DFT results

Within HSE03, the (001) surface of orthorhombic CaZrO3 (Pnma) (11.1 Å film) is found to have a theoretical smallest direct gap of 5.207 eV.
The (110) surface of Rb2KCoH6 (Fm-3m) (5.9 Å film) was studied in DFT-HSE06, where its theoretical smallest direct gap equals 2.828 eV.